interstitial Nb in amorphous Ni50Ta50, inserted into the largest voids, then relaxed, average over sites | r2SCAN meta-GGA (remark: a learned potential made the glass) | Bader charge of Nb (at rest) 0.58 e | Bader volume of Nb (at rest) 15.4 Å³ | magnetic moment of Nb (at rest) 0 μB | distance from Nb to its nearest atom (at rest) 2.53 Å
RhSi (rhodium silicide) [Pnma], Nb_{i} migration, lattice parameters b < a < c | r2SCAN meta-GGA | Bader charge of Nb (in the lowest state) 1.22 e | magnetic moment of Nb (in the lowest state) 0 μB | relaxation volume (in the lowest state) 26.3 Å³ | shortest Nb-Rh distance (in the lowest state) 2.45 Å | shortest Nb-Si distance (in the lowest state) 2.53 Å